Calculated properties

## potassium lanthanum zirconium oxide K$_2$La$_2$Zr$_3$O$_{10}$ in I4/mmm
DFT-PBE results
remark: doubtful
hole mass (harmonic mean over directions): 2.112 m_e

## magnesium zinc titanium oxide MgZnTi$_2$O$_6$ in Cm
DFT-r2SCAN results
hole mass (harmonic mean over directions): 1.394 m_e

## TiSiC2 in P63mc
revTPSS results
hole mass (harmonic mean over directions): 0.671 m_e

## Cs$_2$Ge$_2$Cl$_3$Br$_3$ in Cm
DFT-PBEsol results
remark: doubtful: the gap is so narrow that the bands may be inverted
hole mass (harmonic mean over directions): 0.030 m_e

## hafnium zirconium sulfide HfZrS$_4$, two-dimensional (2D) nanosheet, uniaxial strain ε$_{xx}$ = +0.8%, x ∥ shortest lattice vector
DFT-PBEsol results
hole mass (harmonic mean over directions): 0.241 m_e
energy relative to the unstrained cell: 0.538 meV/atom
uniaxial stress, positive in tension: 0.621 N/m

## titanium dioxide-II in Pbcn, -1.5% (010) biaxial strain
vdW-DF-cx results
hole mass (harmonic mean over directions): 1.094 m_e
energy relative to the unstrained cell: 5.219 meV/atom
mean in-plane stress, positive in tension: -5.458 GPa
experiment: unstrained TiO2 (anatase, I41/amd): hole mass = 0.8 m_e (298 K)

## hafnium silicate in P$\bar{3}$m1, 2 GPa
DFT-PBEsol results
hole mass (harmonic mean over directions): 1.317 m_e

## SiMoN$_2$Br$_4$ in Amm2
rev-vdW-DF2 results
hole mass (harmonic mean over directions): 0.992 m_e

## Ba$_2$MgGe$_2$O$_7$ in P$\bar{4}$2$_1$m
DFT-PBEsol results
hole mass (harmonic mean over directions): 6.425 m_e

## lead tin phosphide PbSnP$_2$ in R3m
DFT (LDA) results
hole mass (harmonic mean over directions): 0.384 m_e

## strontium calcium hafnium oxide SrCaHf$_2$O$_6$ in Fm$\bar{3}$m
DFT-PBE results
remark: doubtful
hole mass (harmonic mean over directions): 1.274 m_e

## sodium lanthanum tin oxide NaLaSn$_2$O$_6$ in Fm$\bar{3}$m, 2.5 GPa
DFT-r2SCAN results
remark: doubtful
hole mass (harmonic mean over directions): 1.185 m_e

## Ti$_3$SiO$_8$ in C2/m, +1.6% (001) biaxial strain
GFN1-xTB (tight binding) results
hole mass (harmonic mean over directions): 0.932 m_e
energy relative to the unstrained cell: 4.794 meV/atom
mean in-plane stress, positive in tension: 5.349 GPa

## Al$_2$AsSb in P$\bar{4}$m2
r2SCAN+D3(BJ) results
hole mass (harmonic mean over directions): 0.229 m_e
shear modulus (Hill average): 38.16 GPa
Young's modulus (Hill average): 96.17 GPa
elastic constant C11: 125.4 GPa
elastic constant C12: 25.97 GPa

## WMoS3Se, sheet, +1.6% uniaxial strain in its plane, at right angles to a shortest lattice vector, other dimensions held
GFN1-xTB (tight binding) results
hole mass (harmonic mean over directions): 1.318 m_e
energy relative to the unstrained cell: 2.302 meV/atom
uniaxial stress, positive in tension: 1.478 N/m

## CeOS in F$\bar{4}$3m
DFT-PBEsol results
hole mass (harmonic mean over directions): 1.231 m_e

## indium aluminum phosphide InAlP$_2$ in P3m1
GLLB-SC results
hole mass (harmonic mean over directions): 0.345 m_e

## tungsten molybdenum selenide WMoSe$_4$, two-dimensional (2D) nanosheet, under an in-plane biaxial strain of +2%
DFT-PBE results
hole mass (harmonic mean over directions): 0.509 m_e
energy relative to the unstrained cell: 10.04 meV/atom
mean in-plane stress, positive in tension: 2.553 N/m

## lead tin oxide Pb$_3$Sn$_2$O$_7$ in Cmcm
DFT-PBEsol results
remark: doubtful
hole mass (harmonic mean over directions): 2.219 m_e

## SnGeSi$_2$O$_8$ in Cmmm, +1.6% (001) biaxial strain
optB88-vdW results
hole mass (harmonic mean over directions): 1.484 m_e

## aluminum gallium arsenide Al$_2$GaAs$_3$ in I$\bar{4}$m2
SCAN results
hole mass (harmonic mean over directions): 0.208 m_e

## silver gallium aluminum oxide Ag$_2$GaAlO$_4$ in C2/m
mBJ results
hole mass (harmonic mean over directions): 1.299 m_e

## strontium hafnium titanium oxide Sr$_2$HfTiO$_6$ in P4/mmm
DFT-PBEsol results
remark: doubtful
hole mass (harmonic mean over directions): 1.375 m_e

## magnesium zinc oxide MgZnO$_2$ in P$\bar{4}$m2, -1.2% (001) biaxial strain
DFT-PBEsol results
hole mass (harmonic mean over directions): 0.795 m_e
energy relative to the unstrained cell: 1.101 meV/atom
mean in-plane stress, positive in tension: -1.214 GPa

## cadmium zinc sulfide CdZnS$_2$ in P3m1, +2% (0001) biaxial strain
DFT-PBEsol results
hole mass (harmonic mean over directions): 0.381 m_e
energy relative to the unstrained cell: 5.757 meV/atom
mean in-plane stress, positive in tension: 2.205 GPa

## boron nitride in Fmm2, ε_[010] = -1%, uniaxial
GFN1-xTB (tight binding) results
remark: doubtful
hole mass (harmonic mean over directions): 1.363 m_e

## potassium sodium gold arsenide K$_3$Na$_3$Au$_6$As$_4$ in Cm
DFT-PBEsol results
remark: doubtful: the gap is so narrow that the bands may be inverted
hole mass (harmonic mean over directions): 0.175 m_e

## tetragonal STO in I4/mcm
DFT-PBEsol results
remark: doubtful
hole mass (harmonic mean over directions): 1.515 m_e

## KAuSeO$_6$ in P312, 12 GPa
DFT-PBE results
hole mass (harmonic mean over directions): 2.641 m_e

## yttrium gallium nitride YGa$_2$N$_3$ in P3m1
DFT-PBE results
hole mass (harmonic mean over directions): 2.448 m_e

## ZrSn2Se6 in C2/m
LAK results
hole mass (harmonic mean over directions): 0.361 m_e

## GeSi$_3$O$_8$ in C2/m, ε_[001] = -1%, uniaxial
DFT-PBE results
hole mass (harmonic mean over directions): 1.270 m_e